Computed values

At the transition-state theory on optB88-vdW//r2SCAN+rVV10 level, the reaction O-H* + RuCp2 → O-Ru(C5H5)* + CpH (RuCp2 = bis(cyclopentadienyl)ruthenium) on methylated amorphous SiO<sub>2</sub> with 2.8 × 10¹⁴ Si-CH<sub>3</sub>/cm² and 1.4 × 10¹⁴ OH/cm² (SiOCH model) (at a gas pressure of 10 Pa, in a 1.45 nm² simulation cell) (remark: r2SCAN+rVV10 missed its lab check on sticking probabilities; a lower path may exist; one patch of a glass that a learned potential made; the slab may have a lower form) shows a log10 of the net rate per site in s⁻¹ at 150 °C, for this reaction in the absence of competing ones of -14.8, a log10 of the net rate per site in s⁻¹ at 250 °C, for this reaction in the absence of competing ones of -11.1, a log10 of the net rate per site in s⁻¹ at 350 °C, for this reaction in the absence of competing ones of -8.8 and a log10 of the net rate per site in s⁻¹ at 450 °C, for this reaction in the absence of competing ones of -7.4.